## Ag2Al2STe2Se (space group C2)
PET-OMAD-S (machine-learned potential) results
cell volume per atom: 25.7 Å³/atom

## TaV₂W₃ (space group Amm2, No. 38)
r²SCAN results
cell volume per atom: 15.4 Å³/atom

## KScTeSe (space group P1, No. 1)
DD-r²SCANH results
calculated bandgap energy: 2.29 eV

## CuMn2InS4 (space group I-42m), on the lattice of CuMn2InSe4
PBEsol+U results
magnetic moment: 0.00 μB/atom

## Eu2O2Se (space group P-3m1), -2% uniaxial strain along [11-20]
SevenNet-l3i5 (machine-learned potential) results
lowest optical phonon frequency at Γ (imaginary shown as negative): 88.55 1/cm

## Bi₃SbO₂S₄ (space group Cm, No. 8)
r²SCAN results
direction-averaged hole mass m_h (harmonic mean): 0.629 m_e

## MgY3C (space group Pm-3m), +1% uniaxial strain along [110]
GGA-PBEsol results
DOS near E_F (about ±0.2 eV): 1.381 states/eV per atom
E_strain: 0.599 meV atom⁻¹
uniaxial stress (tension positive): 0.893 GPa

## ScTiAu2 (space group P4/mmm)
GGA-PBEsol results
remark: without LO-TO splitting
highest optical phonon frequency at Γ: 244 1/cm

## Li2NaTaS4 (space group P-42m), +3% biaxial strain in the (001) plane
GGA-PBEsol results
static dielectric constant: 3.8

## ordered CdS₀.₇₅Se₀.₂₅ (space group I4/mmm, No. 139), uniaxially strained by -2% along [100]
r²SCAN results
cell volume per atom: 20.8 Å³/atom

## RbLi₂InBr₆ (space group R-3, No. 148)
r²SCAN results
average electron effective mass: 0.76 m_e

## NaH (space group Fm-3m)
DFT-LDA results
polycrystalline Poisson's ratio ν (Hill average): 0.174
speed of sound (longitudinal, polycrystalline): 6.154 km s⁻¹
transverse sound velocity v_t of the polycrystalline aggregate: 3.865 km s⁻¹
Debye temperature from elastic constants: 540.2 K